First-principles data

Task: estimate the r2SCAN-L result for TiPbS$_{2}$Se$_{2}$ [P3m1, trigonal] (in the SnTiS$_{2}$Se$_{2}$ lattice).
Answer: density of states within about 0.4 eV of the Fermi level 0.308 states/eV per atom

Task: estimate the DFT-PBEsol result for Pd$_{4}$V$_{5}$Ta [Cmmm, orthorhombic] (remark: doubtful: it relaxed to a cell whose proportions differ from the given one's by over 8%).
Answer: density of states within about 0.4 eV of the Fermi level 0.945 states/eV per atom, shear modulus (Hill average) 60.02 GPa, Young's modulus (Hill average) 163.9 GPa, highest zone-centre vibration of the computed cell 278.4 cm⁻¹, energy of mixing from Ta3Pd2 and V3Pd2 in the I4/mmm structure 50.91 meV/atom and Poisson's ratio (Hill average) 0.365

Q: What does MS-B86bl give for titanium monosilicide [Fm-3m, cubic]?
A: The density of states within about 0.4 eV of the Fermi level is 0.323 states/eV per atom.

Q: What does DFT-HSE06 give for Cr$_{7}$V [Pm-3, cubic]?
A: The density of states within about 0.4 eV of the Fermi level is 0.580 states/eV per atom, the highest zone-centre vibration of the computed cell is 360.6 cm⁻¹ and the energy of mixing from Cr and V in the Pm-3n structure is 10.10 meV/atom.

Q: What does optB88-vdW give for Ga$_{3}$Ni$_{3}$Ru$_{2}$FeMn$_{3}$ [Imm2, orthorhombic]?
A: The density of states within about 0.4 eV of the Fermi level is 0.695 states/eV per atom, the spin polarisation near the Fermi level is 47.07 % and the largest spin moment on one atom is 2.980 μB.

Q: What does DFT (LDA) give for AuAgRh$_{2}$Hf$_{8}$ [I4/mmm, tetragonal]?
A: The density of states within about 0.4 eV of the Fermi level is 0.597 states/eV per atom and the energy of mixing from Hf4RhAu and Hf4RhAg in the P4/mmm structure is -1.653 meV/atom.

Task: estimate the rVV10 result for MoWTa$_{2}$Se$_{8}$ [P3m1, trigonal].
Answer: density of states within about 0.4 eV of the Fermi level 0.378 states/eV per atom, shear modulus (Hill average) 26.38 GPa, Young's modulus (Hill average) 67.13 GPa, elastic constant C11 154.1 GPa, elastic constant C12 46.67 GPa and elastic constant C13 12.03 GPa

Q: What does DFT-r2SCAN give for AlY$_{2}$LaC [P4/mmm, tetragonal]?
A: The density of states within about 0.4 eV of the Fermi level is 0.458 states/eV per atom, the shear modulus (Hill average) is 54.48 GPa, the Young's modulus (Hill average) is 130.3 GPa, the highest zone-centre vibration of the computed cell is 462.7 cm⁻¹, the Poisson's ratio (Hill average) is 0.196 and the longitudinal speed of sound in a polycrystal is 5.536 km/s.

Q: What does optB88-vdW give for SnMn$_{2}$Sr$_{2}$Ge [Imma, orthorhombic] (remark: not the ground state)?
A: The density of states within about 0.4 eV of the Fermi level is 0.875 states/eV per atom, the spin polarisation near the Fermi level is -18.59 % and the largest spin moment on one atom is 3.302 μB.

Q: What does DFT-PBEsol give for ZrScRh10 [C2/m] (-2.25% uniaxial strain along [100])?
A: The density of states within about 0.4 eV of the Fermi level is 1.119 states/eV per atom, the energy relative to the unstrained cell is 5.222 meV/atom and the uniaxial stress, positive in tension is -5.254 GPa.

Q: What does mBEEF give for PtPdSr$_{2}$As$_{2}$ [Pc, monoclinic]?
A: The density of states within about 0.4 eV of the Fermi level is 0.417 states/eV per atom and the energy of mixing from SrPtAs and SrPdAs in the I41md structure is -2.737 meV/atom.

Q: What does DFT-r2SCAN give for Ga$_{4}$Pt$_{2}$ZrHf [Amm2, orthorhombic]?
A: The density of states within about 0.4 eV of the Fermi level is 0.359 states/eV per atom, the highest zone-centre vibration of the computed cell is 249.0 cm⁻¹ and the energy of mixing from ZrPtGa2 and HfPtGa2 in the Cmcm structure is -0.434 meV/atom.

Task: estimate the DFT-r2SCAN result for Al$_{8}$CoFeTi$_{2}$ [I4/mmm, tetragonal].
Answer: density of states within about 0.4 eV of the Fermi level 0.374 states/eV per atom, spin polarisation near the Fermi level 14.65 %, shear modulus (Hill average) 68.05 GPa, Young's modulus (Hill average) 172.6 GPa, elastic constant C11 186.0 GPa and elastic constant C12 103.2 GPa

Task: estimate the BEEF-vdW result for V$_{3}$NbY$_{4}$Si$_{4}$ [I-42m, tetragonal] (in the Sc$_{4}$NbV$_{3}$Si$_{4}$ lattice).
Answer: density of states within about 0.4 eV of the Fermi level 0.841 states/eV per atom, spin polarisation near the Fermi level 0.83 % and largest spin moment on one atom 0.073 μB

Task: estimate the DFT-HSE06 result for Cu$_{4}$CdMgO$_{6}$ [Pmm2, orthorhombic].
Answer: density of states within about 0.4 eV of the Fermi level 0.221 states/eV per atom

Task: estimate the DFT-HSE06 result for Au$_{4}$MnSc [P4/mmm, tetragonal].
Answer: density of states within about 0.4 eV of the Fermi level 0.291 states/eV per atom, spin polarisation near the Fermi level 0.87 % and largest spin moment on one atom 4.461 μB

Q: What does LAK give for Ni$_{3}$Ba$_{2}$ [P-3m1, trigonal]?
A: The density of states within about 0.4 eV of the Fermi level is 0.916 states/eV per atom.

Task: estimate the TPSS result for WNb$_{2}$B$_{6}$ [R-3m, rhombohedral].
Answer: density of states within about 0.4 eV of the Fermi level 0.387 states/eV per atom

Task: estimate the DFT-r2SCAN result for cobalt digermanide [Cmce, orthorhombic] (+1.5% (100) biaxial strain).
Answer: density of states within about 0.4 eV of the Fermi level 0.414 states/eV per atom, energy relative to the unstrained cell 5.482 meV/atom and mean in-plane stress, positive in tension 3.944 GPa

Q: What does DFT-r2SCAN give for InZnPtZr [Imm2, orthorhombic]?
A: The density of states within about 0.4 eV of the Fermi level is 0.344 states/eV per atom.

Task: estimate the PBEsol+D3(BJ) result for Cu$_{2}$ZnAu$_{6}$ [P-1, triclinic].
Answer: density of states within about 0.4 eV of the Fermi level 0.291 states/eV per atom

Q: What does DFT-HSE06 give for SnAu$_{4}$ [I4/m, tetragonal]?
A: The density of states within about 0.4 eV of the Fermi level is 0.250 states/eV per atom and the highest zone-centre vibration of the computed cell is 114.2 cm⁻¹.

Q: What does r2SCAN+SOC give for Sn7Ge3PbSi [P3m1]?
A: The density of states within about 0.4 eV of the Fermi level is 0.072 states/eV per atom.

Q: What does DFT-PBEsol give for AlPt$_{4}$Ge$_{3}$ [Pm, monoclinic]?
A: The density of states within about 0.4 eV of the Fermi level is 0.238 states/eV per atom, the shear modulus (Hill average) is 67.13 GPa, the Young's modulus (Hill average) is 178.1 GPa, the highest zone-centre vibration of the computed cell is 354.1 cm⁻¹, the Poisson's ratio (Hill average) is 0.326 and the longitudinal speed of sound in a polycrystal is 4.415 km/s.